Computed values

r²SCAN+rVV10 predicts that initially bare Ir(100), after adsorbing 3.4 I per nm² (1.18 nm² cell) (remark: from a provisional projection) has an ICOHP_avg,before of retained Ir–Ir back bonds for surface Ir that ends up bonded to 1 added I of -1.62 eV and a final-state average ICOHP of the unbroken back bonds to Ir of surface Ir atoms having 1 added I neighbours of -1.56 eV.
RPBE gives Ni diffusion along the coincident-site Cu(111)/Si3N4(0001) heterointerface (β-Si3N4) (9:1 supercell match, relative rotation 0°, with the strain (-0.3% and -0.3%) applied to Si3N4) (remark: the same calculation in r2SCAN missed its lab check; an idealized interface) a relative stability of substitutional Ni (energy above the lowest-energy Ni state there) of 0.00 eV, an energy of the Ni–vacancy complex on Cu sites above the most stable Ni configuration there of 0.66 eV and an energy penalty for Ni as an interstitial or interstitialcy relative to its most stable state there of 0.29 eV.
HSE06 on r²SCAN+rVV10 geometries predicts that beryllium- and germanium-codoped wurtzite GaN, with 4.17% and 4.17% of cation sites occupied, respectively (fully relaxed, one Ga44Be2Ge2N48 SQS, lowest unconstrained polarization switching pathway found for 48 f.u.) has a theoretical VBM–CBM gap (at the transition state) of 3.16 eV.
TASK on r²SCAN+rVV10 geometries predicts that a shorted metal-ferroelectric-metal structure of Pca2_1 HfO2(001) with W(110) as top and bottom electrodes (8 cation planes thick, bcc W strained to fit the film, abrupt single-domain model, polarization counted from cubic fluorite, with 1 O removed for each outermost cation at its top interface, polarized away from the top interface) (remark: the same calculation in HSE06 missed its lab check) has an E_C − E_F at the interface that the polarisation points away from of 2.17 eV, an electron SBH at the interface on the head side of the polarization vector of 2.89 eV, a φ_Bp at the interface where P points from the electrode into the film of 3.70 eV and a Schottky barrier for holes Φ_Bp (P toward the contact) of 2.99 eV.
rev-vdW-DF2 predicts that an ordered monolayer of the phosphonic acid C12H27O3P (R-PO(OH)2 → RPO3* + H2, R = dodecyl) on pristine (111) facet of Pt (packing density 4.28 molecules/nm², 2 per supercell) (remark: this kind of calculation missed its lab check; such changes were mostly too negative) has a Φ_coated − Φ_uncoated of -1.56 eV.
r²SCAN+rVV10 gives the reaction Se-Se + H2 → Se-H + H-Se of one molecule with one Se-Se bond in GeSe2 in the amorphous state (at one 2.35 Å bond picked as typical, with the attacked Se bonded to 1 Se and 1 Ge, and the leaving Se to 1 Se and 1 Ge at an angle of 94° to the bond, with the molecule beside it, before it reacts) (remark: a learned potential made the glass) a d(Se_attacked–Se_leaving) of 2.35 angstrom, a Se(attacked)–H(attacking, from the molecule) distance of 3.23 angstrom, a distance between the attacking H of the molecule and the transferred H of 0.75 angstrom and a distance between the leaving-group selenium and the transferring hydrogen of 3.43 angstrom.
r²SCAN-D4/SMD//B3LYP-D4 predicts that the aqueous cleavage of the Si-O bond of Si(CH3)3-OH (a cluster model of a low-k organosilicate) by acid hydrolysis with H3O⁺ (3 further explicit waters, etchant at 1 mol/L, direct path with no adduct) (remark: this method missed its lab check; probably too high, as the hydronium must stay beside the bond) has a complexation free energy at 25 °C (reactant complex minus separated reactants) of 25.9 kJ mol⁻¹ and a Gibbs energy of the transition state relative to the separated reactants (Si-O forms and Si-O breaks, 25 °C) of 74.0 kJ/mol.
r²SCAN+rVV10 predicts that an N atom (bonded to N and O) of intact adsorbed N2O on clean β-Si3N4(0001) slab (adsorbate coverage of 0.67 per nm²) (remark: the surface is metastable, as it has a lower form) has a N–N bond length of 1.26 angstrom, a d(N–O) of 1.38 angstrom and a height above the topmost non-hydrogen atom of the adsorbate-free surface of 1.4 angstrom.
TASK on r²SCAN+rVV10 geometries predicts that a shorted capacitor of polar (Pca21) Hf0.5Zr0.5O2 (001) between Ti-ended TiN(111) electrodes (8 cation planes thick, ordered alloy, rock-salt TiN strained to fit the film, abrupt single-domain model, polarization counted from cubic fluorite, with W in place of all the outermost cations and 1 O added for each outermost cation at its top interface) (remark: not checked against measurements; sensitive to spin) has a change in mean electron barrier of both interfaces on polarization reversal (P_up − P_down) of 0.40 eV.
r²SCAN gives 1L GaInTe3 (α-In2Se3 prototype, bottom→top Te-Ga-Te-In-Te) (a polar form but with AbBaC stacking, at its own relaxed lattice constant, the polar form being the fourfold-metal-below one) (remark: not checked against measurements; the gap closes away from the polar form, so it's sensitive to the k-mesh) an energy relative to the polar form of 9.22 meV per 5-atom cell.
r²SCAN+rVV10 predicts that a 4-atom Co cluster on bare α-MoO3(010) (lowest form found, unreacted with the surface) (remark: this method missed its lab check; may include a change of the surface itself; an atom lies within the surface; the flat form isn't level; the reference is hcp Co, though this method puts fcc lower) has an E_f/atom, referenced to the bulk metal of 0.96 eV.
HSE06 gives Si on La's site in hexagonal La2O3 in P-3m1 (net spin 0 μB at charge +1 and 1 μB at charge 0) (remark: one charge is never the lowest (negative U); depends on the cell's size) a (+/0) level relative to the valence band maximum of 4.74 eV and a (+/0) level's depth below the conduction band minimum of 0.50 eV.